DFT results

barium nickelate (P6<sub>3</sub>mc, no. 186), gold-on-nickel substitution, 1 of 6 replaced; DFT-r2SCAN (remark: doubtful: the cell isn't fully relaxed); net spin magnetization integrated over the cell: 1 μB; largest on-site spin moment: 0.587 μB